DFT results

Formula  Space group  System  Functional  VBM depth below vacuum [eV]
intermetallic BaMg₂Bi₂  P3̄m1  (0001) surface, top layer Mg, then Bi, from the bulk band edges  HSE06  4.04
Sc2VO4(AsO4)  I-4m2  (110) surface, ending in 2 O over ScAs, from the bulk band edges  r2SCAN  8.46